Calculated properties

Q: What does DFT-HSE06 give for Cs2NaCoC6N6 (space group Fm-3m) (biaxial ε∥ = +2.4%, (001) plane) (remark: doubtful)?
A: The hole conductivity effective mass (directional harmonic mean) is 4.920 m_e.

Q: What does DFT-PBEsol give for Al2Se3S2 (space group Cm)?
A: The hole conductivity effective mass (directional harmonic mean) is 2.633 m_e.

Q: What does DFT-PBEsol give for ordered MgGa0.5Al1.5O4 (space group R3m) (remark: doubtful)?
A: The hole conductivity effective mass (directional harmonic mean) is 1.867 m_e.

Task: estimate the rSCAN result for Ge3SeTe2 (space group P3m1).
Answer: hole conductivity effective mass (directional harmonic mean) 0.283 m_e

Q: What does TASK give for C16Cl8N2 (space group P-1) (remark: doubtful)?
A: The hole conductivity effective mass (directional harmonic mean) is 6.057 m_e.

Q: What does DFT (LDA) give for Zn5HgS6 (space group P1)?
A: The hole conductivity effective mass (directional harmonic mean) is 0.488 m_e.

Q: What does mTASK give for Na2CdBr4 (space group Cmmm) (remark: doubtful)?
A: The hole conductivity effective mass (directional harmonic mean) is 3.204 m_e.

Task: estimate the DFT-r2SCAN result for TiSn3O8 (space group Immm) (biaxially strained by +2% in the (001) plane, cell otherwise fixed).
Answer: hole conductivity effective mass (directional harmonic mean) 1.616 m_e, energy relative to the unstrained structure 15.62 meV/atom and average in-plane stress (σxx + σyy)/2 (tensile > 0) 10.68 GPa

Q: What does rVV10 give for C10H10O2S2 (space group C2/c) (remark: doubtful)?
A: The hole conductivity effective mass (directional harmonic mean) is 3.453 m_e.

Task: estimate the r2SCAN-L result for PbH3Br (space group Cmc21) (at 7.5 GPa).
Answer: hole conductivity effective mass (directional harmonic mean) 0.712 m_e

Q: What does DFT-PBEsol give for ordered Rb2.5Li0.5Sb0.5As0.5 (space group R3m) (fixed K5LiSbAs cell)?
A: The hole conductivity effective mass (directional harmonic mean) is 1.079 m_e.

Task: estimate the DFT-HSE06 result for K2PdZn2Cl8 (space group C2/m) (remark: doubtful).
Answer: hole conductivity effective mass (directional harmonic mean) 2.550 m_e

Q: What does r2SCAN+D3(BJ) give for C26H12Se8 (space group P-1) (remark: doubtful)?
A: The hole conductivity effective mass (directional harmonic mean) is 2.697 m_e.

Q: What does DFT (LDA) give for C14H8Se2 (space group P2_1/c) (biaxial ε∥ = +2%, (100) plane)?
A: The hole conductivity effective mass (directional harmonic mean) is 3.203 m_e.

Task: estimate the rVV10 result for ZrTeClI (space group R3m).
Answer: hole conductivity effective mass (directional harmonic mean) 0.829 m_e

Task: estimate the rev-vdW-DF2 result for W3CrO12 (space group Cm) (under an applied pressure of 5 GPa) (remark: doubtful).
Answer: hole conductivity effective mass (directional harmonic mean) 1.595 m_e

Task: estimate the DFT-r2SCAN result for Ba2SrZr2HfO9 (space group P-3m1) (remark: doubtful).
Answer: hole conductivity effective mass (directional harmonic mean) 1.265 m_e

Q: What does DFT-r2SCAN give for ordered In0.25Ga0.75S (space group R3m)?
A: The hole conductivity effective mass (directional harmonic mean) is 0.537 m_e.

Q: What does DFT-r2SCAN give for Ga2Al5P4As3 (space group R3m) (+1.5% biaxial strain in the (10-10) plane, other dimensions held)?
A: The hole conductivity effective mass (directional harmonic mean) is 0.262 m_e, the energy relative to the unstrained structure is 5.878 meV/atom and the average in-plane stress (σxx + σyy)/2 (tensile > 0) is 2.892 GPa.

Q: What does DFT-PBEsol give for rhombohedral Ba2BiTaO6 (+2.4% shear, axes [1-100] and [0001]) (remark: doubtful)?
A: The hole conductivity effective mass (directional harmonic mean) is 0.415 m_e.

Q: What does DFT (LDA) give for C3H6N8 (space group P-1) (under an applied pressure of 4 GPa)?
A: The hole conductivity effective mass (directional harmonic mean) is 2.785 m_e.

Task: estimate the SCAN result for C4H8N2O3 (space group P2_1) (under an applied pressure of 2 GPa).
Answer: hole conductivity effective mass (directional harmonic mean) 2.186 m_e

Q: What does DFT-PBEsol give for CdPb3Se2Te2 (space group R3m) (fixed MgPb3Se2Te2 cell)?
A: The hole conductivity effective mass (directional harmonic mean) is 0.277 m_e.

Task: estimate the r2SCAN+D3(BJ) result for C4H5Br3O3 (space group P-1) (under an applied pressure of 6 GPa) (remark: doubtful).
Answer: hole conductivity effective mass (directional harmonic mean) 2.121 m_e